1. Hf3Fe8Ga (Cm), neutral point defect v_Fe (site 3 of 4), periodic cell with 36 atoms: MS1 density of states within about 0.4 eV of the Fermi level 0.741 states/eV per atom, spin polarisation near the Fermi level -16.88 %, net spin moment of the cell 40.88 μB, largest spin moment on one atom 2.281 μB
2. Mg2BiN (R-3m), neutral point defect Mg_Bi, periodic cell with 28 atoms: DFT-r2SCAN density of states within about 0.4 eV of the Fermi level 0.151 states/eV per atom